Compound, System, Theory, Remark, Result
a-InGaZnO (In:Ga:Zn = 1:2:1), O atom (of those within 4 Å) whose 1s level changes most at an O vacancy holding two H (charge 0), HSE06 on r2SCAN geometries, such values missed their lab check; a learned potential made the glass; some sites include a lasting rearrangement of the glass, site-averaged magnitude of C_Q for ¹⁷O (8 sites) 4.20 MHz; min abs(C_Q) of ¹⁷O over 8 sites 2.01 MHz; largest absolute ¹⁷O NQCC (C_Q) of 8 oxygen sites 6.09 MHz; spread (1 s.d.) in the absolute value of the nuclear quadrupole coupling constant C_Q of ¹⁷O among 8 sites 1.55 MHz
a-InGaZnO (In:Ga:Zn = 4:2:3), hydroxyl's O at interstitial H (charge -1; with two electrons trapped on metals), r2SCAN, such values missed their lab check; a learned potential made the glass; most sites may ionize in a larger cell; some sites include a lasting rearrangement of the glass; most sites are probably less stable than at charge +1, 6-site mean of the magnitude of C_Q = eQV_zz/h for O-17 bound to 2 In and 1 Zn 5.30 MHz
a-InGaZnO (In:Ga:Zn = 3:2:1), O atom (of those within 4 Å) whose 1s level changes most at an O vacancy (charge +2), HSE06 on r2SCAN geometries, such values missed their lab check; a learned potential made the glass; some sites aren't minima in HSE06; some sites include a lasting rearrangement of the glass, "site-averaged magnitude of C_Q for ¹⁷O (36 sites) 4.09 MHz; min abs(C_Q) of ¹⁷O over 36 sites 1.66 MHz; largest absolute ¹⁷O NQCC (C_Q) of 36 oxygen sites 6.87 MHz; spread (1 s.d.) in the absolute value of the nuclear quadrupole coupling constant C_Q of ¹⁷O among 36 sites 1.41 MHz; 4-site mean of the magnitude of C_Q = eQV_zz/h for O-17 bound to 2 In and 1 Ga 4.75 MHz; size of the quadrupole coupling C_Q of ¹⁷O, mean over the 5 sites where it's bonded to 2 In, 1 Ga and 1 Zn 3.20 MHz"
amorphous In-Zn oxide (In:Zn = 1:3), O atom (of those within 4 Å) whose 1s level changes most at an O vacancy holding one H (charge -1; with two electrons trapped on metals), r2SCAN, such values missed their lab check; a learned potential made the glass; most sites may ionize in a larger cell; some sites aren't minima in HSE06; some sites include a lasting rearrangement of the glass; most sites are probably less stable than at charge +1, site-averaged magnitude of C_Q for ¹⁷O (27 sites) 3.43 MHz; min abs(C_Q) of ¹⁷O over 27 sites 1.11 MHz; largest absolute ¹⁷O NQCC (C_Q) of 27 oxygen sites 5.91 MHz; spread (1 s.d.) in the absolute value of the nuclear quadrupole coupling constant C_Q of ¹⁷O among 27 sites 1.33 MHz; 3-site mean of the magnitude of C_Q = eQV_zz/h for O-17 bound to 2 In and 2 Zn 1.90 MHz; 6-site mean of the magnitude of C_Q = eQV_zz/h for O-17 bound to 1 In and 2 Zn 4.93 MHz
non-crystalline InGaZnO4, O atom (of those within 4 Å) whose 1s level changes most at interstitial H (charge -1), r2SCAN, such values missed their lab check; a learned potential made the glass; some sites aren't minima in HSE06; some sites include a lasting rearrangement of the glass; most sites probably have a lower form, "4-site mean of the magnitude of C_Q = eQV_zz/h for O-17 bound to 1 In and 2 Ga 4.98 MHz; size of the quadrupole coupling C_Q of ¹⁷O, mean over the 5 sites where it's bonded to 1 In, 1 Ga and 1 Zn 4.39 MHz"
amorphous In-Ga-Zn oxide (In:Ga:Zn = 2:1:2), O atom (of those within 4 Å) whose 1s level changes most at an O vacancy (charge +2), r2SCAN, such values missed their lab check; a learned potential made the glass; some sites include a lasting rearrangement of the glass, "site-averaged magnitude of C_Q for ¹⁷O (31 sites) 3.63 MHz; min abs(C_Q) of ¹⁷O over 31 sites 1.49 MHz; largest absolute ¹⁷O NQCC (C_Q) of 31 oxygen sites 6.18 MHz; spread (1 s.d.) in the absolute value of the nuclear quadrupole coupling constant C_Q of ¹⁷O among 31 sites 1.43 MHz; 3-site mean of the magnitude of C_Q = eQV_zz/h for O-17 bound to 2 In and 1 Ga 3.76 MHz; size of the quadrupole coupling C_Q of ¹⁷O, mean over the 5 sites where it's bonded to 2 In, 1 Ga and 1 Zn 2.80 MHz"
a-GaZnO (Ga:Zn = 5:1), O atom (of those within 4 Å) whose 1s level changes most at an O vacancy (charge +2), r2SCAN, such values missed their lab check; a learned potential made the glass; some sites include a lasting rearrangement of the glass, site-averaged magnitude of C_Q for ¹⁷O (35 sites) 5.36 MHz; min abs(C_Q) of ¹⁷O over 35 sites 2.42 MHz; largest absolute ¹⁷O NQCC (C_Q) of 35 oxygen sites 7.43 MHz; spread (1 s.d.) in the absolute value of the nuclear quadrupole coupling constant C_Q of ¹⁷O among 35 sites 1.38 MHz; 6-site mean of the magnitude of C_Q = eQV_zz/h for O-17 bound to 2 Ga and 1 Zn 5.58 MHz; average of abs(C_Q) for oxygen-17 over the 20 sites where it is bound to 3 Ga 6.13 MHz
a-InGaZnO (In:Ga:Zn = 10:1:1), O atom (of those within 4 Å) whose 1s level changes most at interstitial H (charge -1), r2SCAN, such values missed their lab check; a learned potential made the glass; some sites aren't minima in HSE06; some sites include a lasting rearrangement of the glass; most sites probably have a lower form, average of abs(C_Q) for oxygen-17 over the 4 sites where it is bound to 4 In 1.90 MHz
amorphous In-Ga oxide (In:Ga = 1:1), O atom (of those within 4 Å) whose 1s level changes most at an O vacancy (charge 0), LAK on r2SCAN geometries, such values missed their lab check; a learned potential made the glass; some sites may ionize in a larger cell; some sites aren't minima in HSE06; some sites include a lasting rearrangement of the glass, site-averaged magnitude of C_Q for ¹⁷O (32 sites) 4.25 MHz; min abs(C_Q) of ¹⁷O over 32 sites 1.50 MHz; largest absolute ¹⁷O NQCC (C_Q) of 32 oxygen sites 6.51 MHz; spread (1 s.d.) in the absolute value of the nuclear quadrupole coupling constant C_Q of ¹⁷O among 32 sites 1.31 MHz; average of abs(C_Q) for oxygen-17 over the 5 sites where it is bound to 3 Ga 5.45 MHz; 11-site mean of the magnitude of C_Q = eQV_zz/h for O-17 bound to 2 In and 1 Ga 4.70 MHz
a-InGaZnO (In:Ga:Zn = 2:1:1), O atom (of those within 4 Å) whose 1s level changes most at an O vacancy holding one H (charge +1), LAK on r2SCAN geometries, such values missed their lab check; a learned potential made the glass; some sites include a lasting rearrangement of the glass, 5-site mean of the magnitude of C_Q = eQV_zz/h for O-17 bound to 3 In and 1 Ga 2.11 MHz
a-InGaZnO (In:Ga:Zn = 1:1:4), O atom (of those within 4 Å) whose 1s level changes most at an O vacancy holding one H (charge +1), HSE06 on r2SCAN geometries, such values missed their lab check; a learned potential made the glass; some sites include a lasting rearrangement of the glass, site-averaged magnitude of C_Q for ¹⁷O (18 sites) 3.04 MHz; min abs(C_Q) of ¹⁷O over 18 sites 1.09 MHz; largest absolute ¹⁷O NQCC (C_Q) of 18 oxygen sites 5.79 MHz; spread (1 s.d.) in the absolute value of the nuclear quadrupole coupling constant C_Q of ¹⁷O among 18 sites 1.27 MHz; 4-site mean of the magnitude of C_Q = eQV_zz/h for O-17 bound to 1 Ga and 3 Zn 3.08 MHz; 4-site mean of the magnitude of C_Q = eQV_zz/h for O-17 bound to 2 In and 2 Zn 2.80 MHz
amorphous In-Zn oxide (In:Zn = 2:1), O atom (of those within 4 Å) whose 1s level changes most at an O vacancy holding two H (charge 0), HSE06 on r2SCAN geometries, such values missed their lab check; a learned potential made the glass; some sites aren't minima in HSE06; some sites include a lasting rearrangement of the glass, site-averaged magnitude of C_Q for ¹⁷O (8 sites) 3.51 MHz; min abs(C_Q) of ¹⁷O over 8 sites 1.87 MHz; largest absolute ¹⁷O NQCC (C_Q) of 8 oxygen sites 5.58 MHz; spread (1 s.d.) in the absolute value of the nuclear quadrupole coupling constant C_Q of ¹⁷O among 8 sites 1.40 MHz
a-InGaO (In:Ga = 2:1), hydroxyl's O at an O vacancy holding two H (charge +2), r2SCAN, such values missed their lab check; a learned potential made the glass; some sites include a lasting rearrangement of the glass, site-averaged magnitude of C_Q for ¹⁷O (8 sites) 5.49 MHz; min abs(C_Q) of ¹⁷O over 8 sites 3.33 MHz; largest absolute ¹⁷O NQCC (C_Q) of 8 oxygen sites 6.54 MHz; spread (1 s.d.) in the absolute value of the nuclear quadrupole coupling constant C_Q of ¹⁷O among 8 sites 0.97 MHz
a-InGaZnO (In:Ga:Zn = 1:4:1), O atom (of those within 4 Å) whose 1s level changes most at an O vacancy (charge +2), r2SCAN, such values missed their lab check; a learned potential made the glass; most sites include a lasting rearrangement of the glass, "3-site mean of the magnitude of C_Q = eQV_zz/h for O-17 bound to 1 Ga and 2 Zn 4.30 MHz; 3-site mean of the magnitude of C_Q = eQV_zz/h for O-17 bound to 2 In and 2 Ga 2.79 MHz; 5-site mean of the magnitude of C_Q = eQV_zz/h for O-17 bound to 1 In and 2 Ga 5.10 MHz; size of the quadrupole coupling C_Q of ¹⁷O, mean over the 3 sites where it's bonded to 1 In, 1 Ga and 1 Zn 5.51 MHz"
amorphous In-Ga-Zn oxide (In:Ga:Zn = 2:3:1), O atom (of those within 4 Å) whose 1s level changes most at an O vacancy holding one H (charge +1), LAK on r2SCAN geometries, such values missed their lab check; a learned potential made the glass; some sites include a lasting rearrangement of the glass, site-averaged magnitude of C_Q for ¹⁷O (24 sites) 4.10 MHz; min abs(C_Q) of ¹⁷O over 24 sites 1.61 MHz; largest absolute ¹⁷O NQCC (C_Q) of 24 oxygen sites 6.30 MHz; spread (1 s.d.) in the absolute value of the nuclear quadrupole coupling constant C_Q of ¹⁷O among 24 sites 1.37 MHz; 3-site mean of the magnitude of C_Q = eQV_zz/h for O-17 bound to 2 Ga and 1 Zn 4.82 MHz; 3-site mean of the magnitude of C_Q = eQV_zz/h for O-17 bound to 2 In and 1 Ga 4.82 MHz
amorphous Ga-Zn oxide (Ga:Zn = 2:1), hydroxyl's O at interstitial H (charge +1), HSE06 on r2SCAN geometries, such values missed their lab check; a learned potential made the glass; some sites include a lasting rearrangement of the glass, 8-site mean of the magnitude of C_Q = eQV_zz/h for O-17 bound to 1 Ga and 2 Zn 5.17 MHz